Computed values

Crystal, Symmetry, System, Functional, Result
ZnHfN2, P3m1, "(11-20) surface, 6.5 Å film", r2SCAN meta-GGA, surface energy 1.64 J/m²
Sb2S3, "P21/m, #11", "free-standing 2D crystal, 1 layer", r²SCAN+D3(BJ), electron affinity 3.92 eV